Computed values

compound	space group	case	functional	remark	result
substitutional Al replacing Hf at the monoclinic HfO2 (101) twin boundary	-	charge -1e, solute coverage 1/0.82 nm⁻²	r²SCAN	not checked against measurements; no finite-size charge correction	E_seg at the most stable segregation site, relative to a substitutional site in bulk HfO2 (negative if bound) -0.60 eV
In2O3 in the amorphous phase	-	In atom (bonded to 6 O; 3.48 Å from the defect) at an O vacancy (charge +2; the missing O was bonded to 4 In; nearest metals In at 2.5 Å, In at 2.5 Å, In at 2.5 Å, In at 2.7 Å and In at 3.5 Å)	r²SCAN	such values missed their lab check, which had only other elements; a learned potential made the glass	¹¹⁵In nuclear quadrupole coupling constant (C_Q) -112 MHz; quadrupolar asymmetry 0.78
the first transition state in the aqueous cleavage of the Al-O bond of Al(OH)2(H2O)-OAl(OH)2(H2O) (a cluster model of Al2O3) by H2PO4⁻	-	3 further explicit waters, etchant at 1 mol/L, a path on which the metal first binds the new group; at this point: Al-O forms and H transfer	B3LYP-D4/C-PCM	-	Al–O distance to the leaving group 1.842 Å; imaginary frequency magnitude 119 1/cm; Al-O distance (forming bond) 2.458 Å; entering group–reaction centre–leaving group angle 74 deg
amorphous In-Ga-Zn oxide (In:Ga:Zn = 2:1:3)	-	Zn atom (bonded to 4 O; 2.65 Å from the defect) at interstitial H (charge +1; as a hydroxyl; nearest metals Zn at 2.4 Å, In at 2.5 Å, Zn at 2.7 Å, In at 2.7 Å and Ga at 3.0 Å)	r²SCAN	not checked against measurements; a learned potential made the glass; includes a lasting rearrangement of the glass; without the cell's charged background, about 0.2 eV higher per unit of positive charge; with the core hole its sign may differ	Zn 1s binding energy shift without final-state effects, relative to the Zn average in the defect-free film 0.22 eV; initial-state chemical shift of the Zn 1s XPS binding energy from the same atom's defect-free value 0.08 eV
a-In-Zn-O (cation ratio In:Zn = 1:3)	-	O atom (bonded to 1 In and 3 Zn; 3.64 Å from the defect) at an O vacancy (charge +2; the missing O was bonded to 1 In and 3 Zn; nearest metals Zn at 2.1 Å, Zn at 2.1 Å, In at 2.5 Å, Zn at 2.8 Å and In at 3.3 Å)	r²SCAN	not checked against measurements; a learned potential made the glass; without the cell's charged background, about 0.2 eV higher per unit of positive charge; with the core hole its sign may differ	O 1s binding energy shift without final-state effects, relative to the O average in the defect-free film 0.08 eV; initial-state chemical shift of the O 1s XPS binding energy from the same atom's defect-free value 0.07 eV
porous organosilicate glass (SiCOH) with two methyl groups to three Si (modelled as Si27C18O45H54)	-	reaction Si-CH3 + HBr → Si-Br + CH4 of one molecule with one Si-CH3 bond, at one 1.84 Å bond picked as typical, with the attacked Si bonded to 3 O and 1 C, and the leaving C to 3 H and 1 Si at angles of 110°, 110° and 112° to the bond	rev-vdW-DF2 on r²SCAN+rVV10 geometries	barely checked against measurements; the glass is a bond-switching model; probably about 0.2 eV too low, to judge by coupled cluster on molecules	TS energy (relative to the isolated molecule and bare glass) 1.60 eV; energy barrier relative to the most stable pre-reaction complex at the bond 1.91 eV
gaseous ZrCpH3	-	name: (cyclopentadienyl)trihydridozirconium	binary-encounter-Bethe (BEB) theory on G0W0 levels//ωB97X-D3(BJ)	not checked against measurements	k_ion (Maxwellian electrons, kBT = 2 eV) 7.1e-16 m³/s; k_ion (Maxwellian electrons, kBT = 3 eV) 5.3e-15 m³/s; k_ion (Maxwellian electrons, kBT = 5 eV) 3.1e-14 m³/s; k_ion (Maxwellian electrons, kBT = 10 eV) 1.4e-13 m³/s
shorted capacitor of tetragonal (P4mm) PbTiO3 (001) on SrO-ended SrRuO3(001) and under Pd(001)	-	17 cation planes thick, ending in TiO2, cubic perovskite SrRuO3 and fcc Pd strained to fit the film, abrupt single-domain model	LDA on r²SCAN+rVV10 geometries	not checked against measurements; sensitive to spin; a band edge is near the Fermi level in r2SCAN+rVV10, so carriers may spill into the film; carriers spilled into the film in r2SCAN+rVV10, so barriers and fields reflect a pinned band edge, not the interface	change in mean electron barrier of both interfaces on polarization reversal (Pup − P_down) 0.29 eV
AuAl2	Fm-3m, #225	vacancy-mediated migration of vanadium, replacing aluminum, with an aluminum-site vacancy as its partner	PBEsol on r²SCAN geometries	-	μ(V) in the lowest-energy state 1.08 μ_B
zinc blende BN	-	Be-on-B substitution neighboring a N vacancy defect, charge 0, atom: B with 3 N at 1.53 Å, 1.6 Å from the defect	r²SCAN	the vacancy's electrons may be shared out unevenly	net Bader charge on B in the ground state 1.75 e; Bader charge difference Δq of B (defective minus pristine crystal) -0.44 e
hydroxylated monoclinic ZrO2(-111), with 4.5 bridging OH per nm²	-	surface Zr atom (bonded to 6 O; 1.3 Å below the adsorbate-free surface's top heavy atom) beside intact adsorbed GaMe3, coverage 0.75 per nm²	r²SCAN on r²SCAN+rVV10 geometries	a bond of the surface opens; less sure, as electrons probably drifted into a level that the hole pulls down	Bader charge of Zr with the core hole (hole charge included) 2.68 e
diffusion of the pair of substitutional C and a vacancy on Si sites along the (011) twin boundary in MnP-type NiSi	-	-	RPBE	not checked against measurements	segregation energy of the defect from the NiSi lattice interior (negative = trapped at the boundary) -0.65 eV
amorphous indium gallium zinc oxide with an atomic ratio of In:Ga:Zn = 1:4:1	-	O atom (neighbours Ga at 1.87 Å (which has 4 O), In at 2.11 Å (5 O), In at 2.22 Å (5 O); 2.62 Å from the defect) at an O vacancy holding one H (charge +1; as H on metal; the missing O was bonded to 1 In and 2 Ga; nearest metals Ga at 1.8 Å, Ga at 1.9 Å, In at 2.4 Å, Ga at 3.2 Å and Ga at 3.5 Å)	r²SCAN	not checked against measurements; a learned potential made the glass; without the cell's charged background, about 0.2 eV higher per unit of positive charge; with the core hole its sign may differ	O 1s binding energy shift without final-state effects, relative to the O average in the defect-free film 0.40 eV; initial-state chemical shift of the O 1s XPS binding energy from the same atom's defect-free value 0.45 eV
HfZrO4	Pc, #7	F-on-O substitution neighboring a La-on-Hf substitution, polar orthorhombic phase, Hf and Zr in alternate (001) planes, charge +1, spin 1/2, on the O site with 1 Hf and 2 Zr at a mean 2.11 Å, about C1 symmetry, nucleus: Zr with 7 O at 2.02 to 2.29 Å, 4.02 Å from the atom with the most spin	DD-PBE0 on HSE06 geometries	a lower, rearranged state exists; the isotropic part lacks core polarization	⁹¹Zr dipolar hyperfine term T (A∥ = a_iso + 2T) -5.61 MHz
hydroxylated rutile SnO2(110) with 4.7 terminal OH and 4.7 bridging OH per nm²	-	reaction O-Sn(NMe2)3* + O → O-Sn(NMe2)2(NMeCH2)* + OH (hydrogen abstraction by a radical; following O-H* + Sn(NMe2)4 → O-Sn(NMe2)3* + HNMe2; the grafted Sn is bonded to one O and one OH of the surface), 1.29 nm² supercell	r²SCAN+rVV10	sensitive to the slab's thickness; the starting surface has a lower form	change in the reaction energy on including ZPE, for separated reactants going to separated products -0.05 eV
Ga(OH)F2 + H2O → Ga(OH)2F + HF (gas-phase protonolysis)	-	-	ωB97M-V//ωB97X-D3(BJ)	-	enthalpy of reaction at 298 K 20.0 kJ/mol; molar Gibbs energy change on reaction at 100 °C and a pressure of 1 bar 25.4 kJ/mol; molar Gibbs energy change on reaction at 200 °C and a pressure of 1 bar 26.6 kJ/mol; molar Gibbs energy change on reaction at 300 °C and a pressure of 1 bar 27.7 kJ/mol; molar Gibbs energy change on reaction at 400 °C and a pressure of 1 bar 28.7 kJ/mol
α-quartz SiO2	P3221, #154	P-on-Si substitution neighboring a Si vacancy defect, minimum-energy configuration at every charge state	HSE06	depends on the cell's size; not checked against measurements	(+/0) CTL above the VBM 2.58 eV; pressure coefficient of ε(+1/0) − EV 92 meV/GPa; linear pressure coefficient of E_CBM − ε(+1/0) 13 meV/GPa
niobium-doped 2H-MoTe2 (P63/mmc) at a doping level of 5.4×10²⁰ atoms/cm³ (4.17% Mo-site substitution)	-	bulk layered host at its undoped r2SCAN+rVV10 lattice constants, regularly spaced neutral dopants, without spin-orbit effects	HSE06 on r²SCAN+rVV10 geometries	not checked against measurements	dopant-induced VB edge shift (host-core reference) 0.071 eV; spectral weight PKm(k) of the valence band edge state 97 %; VBM weight on Nb 3.0 %; ΔEC on doping (host-core aligned) 0.025 eV; Bloch character retained by the conduction band edge 98 %; niobium character of the conduction band edge 1.0 %
bare TiO2 anatase (101) surface	-	Cl atom (bonded to Si, and to Ti of the surface) of intact adsorbed Si2Cl6, adsorbate coverage of 0.86 per nm²	r²SCAN on r²SCAN+rVV10 geometries	at best metastable, as a reacted form is lower	net Bader charge of the chlorine atom in the ground state -0.72 e; Bader charge of Cl with the core hole (hole charge included) -0.01 e; ΔN_Bader of the adsorbate (core-hole state minus ground state, overestimates charge transfer) 0.09
otherwise clean (110)-oriented AlSb surface	-	reaction H2(g) + CH3* → H* + CH4(g) (exchange with a surface group; the molecule's H atom bonds to the surface group's C atom, and the rest of the molecule stays on the surface) at a surface Al atom, H bonded to a neighbouring Sb, A = 1.61 nm² per cell	rev-vdW-DF2//r²SCAN+rVV10	not checked against measurements	activation barrier relative to the adsorbed state 1.25 eV; transition-state energy relative to the separated reactants 1.19 eV; reverse barrier from the adsorbed products 1.27 eV; overall energy barrier including desorption (largest rise from any state to a later one) 1.25 eV
a-In-Zn-O (cation ratio In:Zn = 2:1)	-	In atom (bonded to 5 O; to 4 O without the defect; 3.36 Å from the defect) at an O vacancy with one H 4.4 Å away (charge -1; as H on metal; the missing O was bonded to 2 In and 2 Zn; the metals nearest to the vacant site are In at 1.8 Å, In at 2.0 Å, Zn at 2.2 Å, Zn at 3.2 Å and In at 3.5 Å)	r²SCAN	not checked against measurements; a learned potential made the glass; the structure isn't a minimum in HSE06; it may ionize in a larger cell; metals trap two of the electrons, and in HSE06 such forms are almost never as stable as charge +1; without the cell's charged background, about 0.2 eV higher per unit of positive charge; with the core hole its sign may differ	In 1s binding energy shift without final-state effects, relative to the In average in the defect-free film -0.04 eV; initial-state chemical shift of the In 1s XPS binding energy from the same atom's defect-free value -0.33 eV
amorphous indium gallium zinc oxide with an atomic ratio of In:Ga:Zn = 1:1:2	-	Ga atom (neighbours O at 1.83, 1.84 and 1.85 Å; H at 1.62 Å; nearest metal Ga at 3.08 Å; 1.62 Å from the defect) at an O vacancy with one H 3.1 Å away (charge -1; as H on metal; the missing O was bonded to 2 Ga and 1 Zn; the metals nearest to the vacant site are In at 1.8 Å, Zn at 2.1 Å, Ga at 2.7 Å, In at 3.0 Å and Ga at 3.1 Å)	LAK ΔSCF on r²SCAN geometries	not checked against measurements; a learned potential made the glass; it may ionize in a larger cell; metals trap two of the electrons, and in HSE06 such forms are almost never as stable as charge +1; without the cell's charged background, about 0.2 eV higher per unit of positive charge	Ga 2p XPS binding energy shift vs. the mean over Ga atoms in the defect-free film -0.20 eV
corundum (Al2O3)	-	C-on-Al substitution, M_tot = 0 μ_B at q = +1, M_tot = 1 μ_B at q = 0	HISS	this method missed its lab check	(+/0) CTL above the VBM 5.34 eV; (+/0) CTL below the CBM 4.10 eV
RhSi	Pnma, #62	vacancy-mediated migration of Pt, substitutional on the Si site, paired with a Si vacancy, b < a < c setting	PBEsol on r²SCAN geometries	the same calculation in r2SCAN missed its lab check; an upper bound	diffusion activation energy at constant vacancy concentration 0.24 eV
gaseous As(NEtMe)2(OH)⁺	-	doublet, cation of: bis(ethylmethylamino)(hydroxy)arsine	ωB97X-D3(BJ)	-	highest Hirshfeld spin population on one ethylmethylamido ligand 0.93; OH ligand Hirshfeld spin population 0.00
acac* + NH3* → Hacac* + NH2* on Rh(100)	-	Hacac: acetylacetone (enol), acac: acetylacetonate	harmonic transition-state theory on rev-vdW-DF2	this method missed its lab check on barriers	log10 of the forward reaction rate per site in s⁻¹ at unit coverages and 200 °C 4.0; log10 of the forward reaction rate per site in s⁻¹ at unit coverages and 300 °C 5.2; log10 of the forward reaction rate per site in s⁻¹ at unit coverages and 400 °C 6.1; lg(k_rev/s⁻¹) at 300 °C, site-normalised, unit coverages 5.3
amorphous indium gallium zinc oxide with an atomic ratio of In:Ga:Zn = 1:1:4	-	In atom (bonded to 5 O at 2.07 to 2.19 Å), quenched structure 5, no defects	LAK on r²SCAN geometries	such values missed their lab check, which had only other elements; a learned potential made the glass	¹¹⁵In nuclear quadrupole coupling constant (C_Q) 94 MHz
argutite (GeO2)	-	Ga-on-Ge substitution neighboring an O vacancy defect, charge 0, spin 1/2, about Cs symmetry, nucleus: Ge with 6 O at 1.88 to 1.90 Å, 3.41 Å from the atom with the most spin	PBEsol on HSE06 geometries	this charge is never the stable one	⁷³Ge quadrupolar coupling constant 12.5 MHz; Voronoi spin population of the atom 0.019 electrons
pristine Co(0001)	-	ordered monolayer of the alcohol C12H26O (R-OH → RO* + ½ H2, R = dodecyl), grafting density 5.44 molecules/nm², 2 per simulation cell	optB88-vdW on rev-vdW-DF2 geometries	this kind of calculation missed its lab check; such changes were mostly too negative; noisy by about 0.05 eV	work-function modification Δϕ due to the coating -2.05 eV
InAlP2 (P-4m2) with Ge replacing 6.25% of the P atoms, i.e. 1.4×10²¹ Ge atoms per cm³	-	ordered alloy, periodic dopants in charge state q = 0, undoped lattice parameters from r2SCAN, w/o SOC	HSE06 on r²SCAN geometries	not checked against measurements; its carriers are neither clearly free nor bound	calculated bandgap from the top of the filled bands to the bottom of the empty bands in the doped cell, on the sampled k-mesh 0.167 eV
C2H4_ad → 2 CH2_ad on Ir(100)	-	-	RPBE//rev-vdW-DF2	not checked against measurements	energy change of the surface reaction, each species adsorbed on its own 0.04 eV
fluorine interstitial (F_i) in amorphous Ga-Zn oxide with Ga:Zn = 2:1	-	charge -1, as a fluoride ion, with F bonded to Zn at 2.05 Å, Zn at 2.09 Å, Zn at 2.29 Å, Zn at 2.33 Å	r²SCAN	a learned potential made the glass	highest harmonic LVM wavenumber of the defect in a rigid host 366 1/cm; net atomic charge of that F from Bader analysis -0.81 e